DFT results

Calculations on Ag2Mn(BO3)2 (space group No. 148) with r2SCAN+U yield an isochoric specific heat at 298 K of 0.474 J/(g K).